First-principles data

With r2SCAN with HSE06 band edges, we obtain for NbN deposited on Ga2AsP(110) (remark: this method failed a lab check: a barrier's change between two contacts on one III–V crystal; this method failed a lab check: a barrier's change between two nitrides or other such compounds on Si or Ge) an electron injection barrier of 1.09 eV and a hole injection barrier of 0.71 eV.
With r2SCAN+rVV10 with HSE06 band edges, we obtain for the zinc-blende BeTe(100)/tetragonal ZnSnP2(100) heterojunction, coincidence cell 2 (remark: not checked against measurements) a hole barrier from BeTe into ZnSnP2 of -0.29 eV and an electron barrier from ZnSnP2 into BeTe of 0.38 eV.
With r2SCAN+rVV10, we obtain for tetragonal SnO(001) covered by tetragonal Ba3TiS5(001) a work of interfacial separation of 0.45 J/m², a shortest nearest-neighbour distance across the interface of 2.57 angstrom and a dipole potential step across the interface of -2.07 eV.
Calculations on zinc-blende ZnTe(110) covered by CrB-type TaB(010) with r2SCAN+rVV10 (remark: this method failed a lab check: work of separation) yield a work of interfacial separation of 2.42 J/m².